Zr-Pt-Ga-Al compound Zr2Pt2GaAl (space group #187), Hg substituting for Ga (Hg_{Ga}), 1 out of 6 by HSE12 -> density of states within about 0.4 eV of the Fermi level 0.488 states/eV per atom
CaRhAl5 (space group P4/mmm), Na substituting for Ca, 1 in 4 by WC (remark: doubtful) -> density of states within about 0.4 eV of the Fermi level 0.368 states/eV per atom
Ca-La-Y compound CaLa9Y2 (space group #123) by r2SCAN meta-GGA -> density of states within about 0.4 eV of the Fermi level 1.472 states/eV per atom
Y4SiGeS2 (space group I-4m2), As substituting for Ge, 1 in 4 by WC -> density of states within about 0.4 eV of the Fermi level 0.208 states/eV per atom
Sn3PtS5Te3 (space group #8), Al substituting for Sn (Al_{Sn}) (site 1 of 3), 1 out of 6 by HSE06+D3(BJ) -> density of states within about 0.4 eV of the Fermi level 0.088 states/eV per atom
NbIr3 (space group Pm-3m), Li substituting for Nb, 1 in 8 by TASK -> density of states within about 0.4 eV of the Fermi level 0.498 states/eV per atom
Mg-Sc-Ag compound Mg2Sc2Ag3 (space group #166), W substituting for Sc (W_{Sc}), 1 out of 8 by r²SCAN+SOC -> density of states within about 0.4 eV of the Fermi level 0.600 states/eV per atom
Zr-Ag-Al compound ZrAgAl (space group #157), neutral Zr-on-Al antisite (Zr_{Al}), cell size N_atoms = 27 by HSE06 hybrid DFT -> density of states within about 0.4 eV of the Fermi level 0.530 states/eV per atom